{"formula": "Ag7Al3", "sg": "Pmmn", "xc": "DFT (r2SCAN)", "net spin moment [μ_B/atom]": 0.00}
{"formula": "rhombohedral Sr₂₄Nb₁₅VO₆₄", "sg": "R3m", "xc": "DFT (r2SCAN)", "net spin moment [μ_B/atom]": 0.00}
{"formula": "tetragonal ScZr₂Si₂", "sg": "P4/mbm", "xc": "r2SCAN+rVV10", "remark": "the magnetic order is undecided", "net spin moment [μ_B/atom]": 0.16}
{"formula": "tetragonal TbMn₄Si₂", "sg": "P4₂/mnm", "xc": "DFT (r2SCAN)", "remark": "4f moments left out", "net spin moment [μ_B/atom]": 0.00}
{"formula": "triclinic Hg₁₉As₁₀Br₁₈", "sg": "P1̄", "xc": "r2SCAN+rVV10", "net spin moment [μ_B/atom]": 0.00}
{"formula": "triclinic V₂B₂O₅", "sg": "P1̄", "xc": "r2SCAN+U", "net spin moment [μ_B/atom]": 0.00}
{"formula": "BiInS2", "sg": "P21/m", "xc": "r2SCAN+rVV10", "net spin moment [μ_B/atom]": 0.00}
{"formula": "triclinic Ag₁₆Cu₈IrP₇Se₃₂", "sg": "P1", "xc": "DFT (r2SCAN)", "net spin moment [μ_B/atom]": 0.00}
{"formula": "orthorhombic Ni₈GaAs₂", "sg": "Immm", "xc": "DFT (PBEsol)", "net spin moment [μ_B/atom]": 0.00}
{"formula": "orthorhombic Sr₆Cd₅", "sg": "Immm", "xc": "DFT (r2SCAN)", "net spin moment [μ_B/atom]": 0.04}
{"formula": "HfSiO4", "sg": "I41/amd", "xc": "DFT (r2SCAN)", "net spin moment [μ_B/atom]": 0.00}
{"formula": "cubic Ni₄TiGeO₈", "sg": "F4̄3m", "xc": "r2SCAN+U+rVV10", "net spin moment [μ_B/atom]": 0.00}
{"formula": "BaY2NiO5", "sg": "Immm", "xc": "r2SCAN+U", "net spin moment [μ_B/atom]": 0.00}
{"formula": "SrCaO2", "sg": "R-3m", "xc": "DFT (r2SCAN)", "net spin moment [μ_B/atom]": 0.00}
{"formula": "triclinic Mn₁₆GeSi₁₅O₄₈", "sg": "P1", "xc": "PBE0", "remark": "the magnetic order is undecided", "net spin moment [μ_B/atom]": 0.00}
{"formula": "CsBaI3", "sg": "Pnma", "xc": "r2SCAN+rVV10", "net spin moment [μ_B/atom]": 0.00}
{"formula": "NbCr11Si24", "sg": "F222", "xc": "r2SCANh", "net spin moment [μ_B/atom]": 0.03}
{"formula": "orthorhombic Nb₂C (diniobium carbide)", "sg": "Pnma", "xc": "r2SCAN+rVV10", "net spin moment [μ_B/atom]": 0.00}
{"formula": "monoclinic Al₅As₃Se₃", "sg": "Cm", "xc": "DFT (r2SCAN)", "net spin moment [μ_B/atom]": 0.00}
{"formula": "orthorhombic silicon diarsenide", "xc": "r2SCAN+rVV10", "net spin moment [μ_B/atom]": 0.00}
{"formula": "monoclinic K₂Ti₄O₉ (potassium tetratitanate)", "sg": "C2/m", "xc": "hybrid DFT (HSE06)", "net spin moment [μ_B/atom]": 0.00}
{"formula": "orthorhombic Ca(N₃)₂ (calcium azide)", "sg": "Fddd", "xc": "r2SCAN+rVV10", "net spin moment [μ_B/atom]": 0.00}
{"formula": "tetragonal Pd₂Be", "sg": "I4/mmm", "xc": "DFT (r2SCAN)", "net spin moment [μ_B/atom]": 0.00}
{"formula": "tetragonal Zn₃BeO₄", "sg": "I4̄2m", "xc": "HSE06+D3", "net spin moment [μ_B/atom]": 0.00}